1. CaPdSn2 (Cmcm, #63): r2SCAN meta-GGA real relative permittivity (n² − k²) at 633 nm 1.3, imaginary part of the dielectric function at 633 nm 17
2. MgPd2Bi (Fm-3m, #225): r2SCAN meta-GGA real relative permittivity (n² − k²) at 633 nm 0.98, imaginary part of the dielectric function at 633 nm 22
3. AgZrSnS4 (Imma, #74): r2SCAN meta-GGA real relative permittivity (n² − k²) at 633 nm 5.1, imaginary part of the dielectric function at 633 nm 4.9
4. HfTiMoZn (P4mm): r2SCAN meta-GGA real relative permittivity (n² − k²) at 633 nm 3.5, imaginary part of the dielectric function at 633 nm 16
5. BaSr4Nb5O15 (P4/mmm, #123): r2SCAN meta-GGA real relative permittivity (n² − k²) at 633 nm -1.5, imaginary part of the dielectric function at 633 nm 0.31
6. V5Si3B (P63/mcm, #193): r2SCAN meta-GGA real relative permittivity (n² − k²) at 633 nm -0.03, imaginary part of the dielectric function at 633 nm 18
7. CaCu2GeSi (I4mm, #107): r2SCAN meta-GGA real relative permittivity (n² − k²) at 633 nm 0.09, imaginary part of the dielectric function at 633 nm 8.2
8. Pd3Se (Cmcm): r2SCAN meta-GGA real relative permittivity (n² − k²) at 633 nm -1.2, imaginary part of the dielectric function at 633 nm 20